When a C atom (in a molecule with no bond to the surface; bonded to 2 H, N and C; one of 2 alike) of intact adsorbed ethylenediamine on α-cristobalite SiO₂(101) surface with 4.9 single silanol groups per nm² (coverage 0.61 per nm²) is calculated with r²SCAN ΔSCF on r²SCAN+rVV10 geometries (remark: its lab check passed, but had no case like this), the C 1s binding energy (referenced to the vacuum level of the adsorbate-free surface, calibrated to one measured line) is 291.90 eV.